Calculated properties

clean Co(0001) surface, surface Co atom (bonded to 9 Co, and to Mo of the adsorbate; level with the adsorbate-free surface's top heavy atom) beside reacted MoO2Cl2 (split into ClMoO2 (on Co) and Cl (on Co)), adsorption density 1.19 nm⁻²; r²SCAN on r²SCAN+rVV10 geometries (remark: other products may be lower); Bader charge of Co (ground state) -0.26 e; Bader charge of Co (with the core hole, counting its charge) -0.31 e; local spin moment of Co (ground state) 1.48 μB; local spin moment of Co (with the core hole) 0.30 μB